Calculated properties

tetragonal Ca-Ga-Al compound Ca$_{5}$Ga$_{4}$Al (P4/mmm, #123); DFT-r2SCAN; mean Bader charge (Ca) 1.30 e; mean Bader charge (Ga) -1.32 e; mean Bader charge (Al) -1.21 e
monoclinic C$_{18}$H$_{14}$ClF$_{3}$O$_{2}$ (P2$_{1}$, #4); r2SCAN+rVV10; mean Bader charge (C) 0.21 e; mean Bader charge (H) 0.06 e; mean Bader charge (O) -1.13 e; mean Bader charge (Cl) -0.24 e; mean Bader charge (F) -0.68 e
tetragonal calcium cobalt silver phosphide (CaCoAgP) (P4/nmm, #129); DFT-r2SCAN; mean Bader charge (Ca) 1.40 e; mean Bader charge (Co) 0.06 e; mean Bader charge (Ag) -0.45 e; mean Bader charge (P) -1.01 e
hexagonal HfZrCSe (P6$_{3}$mc, #186); DFT-r2SCAN; mean Bader charge (Hf) 1.84 e; mean Bader charge (Zr) 1.73 e; mean Bader charge (C) -2.26 e; mean Bader charge (Se) -1.31 e
rhombohedral La-Co-Pd-Pt compound La$_{6}$CoPdPt$_{2}$ (R3, #146); DFT-r2SCAN; mean Bader charge (La) 1.11 e; mean Bader charge (Co) -1.50 e; mean Bader charge (Pd) -1.45 e; mean Bader charge (Pt) -1.83 e
VWIr3 (P-1); DFT-r2SCAN; mean Bader charge (V) 1.27 e; mean Bader charge (W) 1.02 e; mean Bader charge (Ir) -0.76 e
trigonal MgGeTeO$_{6}$ (P$\bar{3}$1c, #163); DFT-r2SCAN; mean Bader charge (Mg) 1.79 e; mean Bader charge (Ge) 2.54 e; mean Bader charge (Te) 3.45 e; mean Bader charge (O) -1.30 e
K3LaBi2S6 (C2/m); r2SCAN+rVV10; mean Bader charge (K) 0.81 e; mean Bader charge (La) 1.92 e; mean Bader charge (Bi) 1.38 e; mean Bader charge (S) -1.18 e
orthorhombic strontium calcium telluride (Sr$_{2}$CaTe$_{3}$) (Immm, #71); r2SCAN+rVV10; mean Bader charge (Sr) 1.48 e; mean Bader charge (Ca) 1.50 e; mean Bader charge (Te) -1.48 e
hexagonal zirconium telluride (ZrTe$_{2}$) (P6$_{3}$mc, #186); r2SCAN+rVV10; mean Bader charge (Zr) 1.77 e; mean Bader charge (Te) -0.88 e
monoclinic Y-Pt-Ga compound Y$_{2}$PtGa (P2$_{1}$/m, #11); DFT-r2SCAN; mean Bader charge (Y) 1.66 e; mean Bader charge (Pt) -2.20 e; mean Bader charge (Ga) -1.11 e
monoclinic lithium iron aluminum oxide (Li$_{3}$FeAl$_{2}$O$_{6}$) (C2/m, #12); r2SCAN+U; mean Bader charge (Li) 0.90 e; mean Bader charge (Fe) 1.88 e; mean Bader charge (Al) 2.58 e; mean Bader charge (O) -1.62 e